Calculated properties

Formula  Space group  Theory  Result
Sr2CuAu6Sn  C2/m  DFT (r2SCAN)  heat of formation -0.45 eV/atom
Ba5Pt2O9(O2)  C2/c  hybrid DFT (HSE06)  calculated smallest valence-to-conduction band separation at the same k-point 1.09 eV